{"compound": "UO2F2", "space_group": "R-3m", "method": "DEVSIM, from AMSET on HSE06's bands", "on-state current of the n-type transistor [μA/μm]": 21.1}
{"compound": "Ho2CCl2", "space_group": "R-3m", "method": "DEVSIM, from AMSET on HSE06's bands", "on-state current of the n-type transistor [μA/μm]": 401}